DFT results

CdSeO<sub>4</sub> [No. 216] / DFT (r2SCAN) / cell volume per atom: 27.2 Å³/atom